Task: estimate the OFR2 result for orthorhombic CoNiCu3 (Imm2) (P = 5 GPa).
Answer: magnetic moment per atom 0.40 μ_B/atom

Q: What does DFT-r2SCAN give for orthorhombic monogermane (P212121)?
A: The calculated E_g^dir is 6.469 eV.